First-principles data

SCAN+rVV10 predicts that a 2D slab of ordered SnS0.5Se1.5 in P-1 (layer number N = 1) has an electron affinity of 5.26 eV.
SCAN+rVV10 gives the (11-20) surface of Ga2Al3PAs4 in R3m (4.0 Å film) an electron affinity of 3.68 eV.
LAK predicts that a neutral S-on-W antisite (6-fold site) in a sheet of WSTe (36-atom cell) has an electron affinity of 4.10 eV.
r2SCAN predicts that a 2D slab of ordered Hf0.6Ti0.4S2 in C2/m (layer number N = 1) has an electron affinity of 5.67 eV.
HSE06 gives a Pb2SnSe3(010) slab in Cmmm (thickness t = 9.1 Å) an electron affinity of 3.61 eV.
r2SCAN gives the (001) surface of RbSrCl3 in Pnma (7.6 Å film) an electron affinity of 1.68 eV.
HSE06 predicts that a CuGeAsS(11-20) slab in R3m (thickness t = 7.6 Å) has an electron affinity of 4.52 eV.
PBEsol predicts that a CsSbF4(100) slab in C2 (thickness t = 7.5 Å) has an electron affinity of 2.40 eV.
HISS predicts that the (110) surface of CdHgS2 in I-42d (4.1 Å film) has an electron affinity of 3.72 eV.
HSE03 gives a Rb4IrO4(010) slab in C2/m (thickness t = 6.5 Å) an electron affinity of 0.70 eV.
LDA gives a Mg3V2O8(0001) slab in R-3m (thickness t = 9.1 Å) an electron affinity of 5.60 eV.
r2SCAN predicts that a neutral missing scandium atom in a sheet of ScInS3 (20-atom host supercell) (remark: doubtful: the cell, or its vacuum, may be too small for this result) has an electron affinity of 5.81 eV.
HSE06 gives a film with its surfaces parallel to the (10-11) planes of ZrGe2O6 (approximately 12 Å thick, indexed in the ordered unit cell, with S on the outermost O sites) an electron affinity of 3.38 eV.
HISS predicts that neutral tellurium on the bismuth site in a sheet of SiBiTe3 (30-atom host supercell) has an electron affinity of 4.06 eV.
r2SCAN predicts that an ordered Mg0.5Hg0.5S(11-20) slab in R-3m (thickness t = 3.9 Å) has an electron affinity of 3.55 eV.
HSE06 predicts that a MgMnF4(001) slab in C2/c (thickness t = 7.3 Å) has an electron affinity of 2.61 eV.
HISS predicts that a 2D slab of PdPS in Pbcn (2L) has an electron affinity of 4.09 eV.
r2SCAN predicts that a NaP(001) slab in P212121 (thickness t = 10.0 Å) has an electron affinity of 1.19 eV.
r2SCAN predicts that the (100) surface of CdHg2Zn2Te5 in I-4m2 (4.5 Å film) has an electron affinity of 3.48 eV.
r2SCAN gives an ordered Ga0.2Al0.8N(100) slab in I-4 (thickness t = 3.5 Å) an electron affinity of 4.79 eV.
r2SCAN predicts that an orthorhombic BeSiN2(100) slab in Pna21 (thickness t = 12.4 Å) has an electron affinity of 3.08 eV.
optB88-vdW predicts that a Mg2Cd3S4Te(11-20) slab in R3m (thickness t = 8.3 Å) has an electron affinity of 3.94 eV.
optB86b-vdW gives a 2D slab of Ca2CdI6 in P-31m (4L) (remark: doubtful: the result may owe much to the strain of another method's geometry) an electron affinity of 4.14 eV.
PBEsol predicts that a Ga5PAs3Sb(11-20) slab in R3m (thickness t = 4.0 Å) has an electron affinity of 3.76 eV.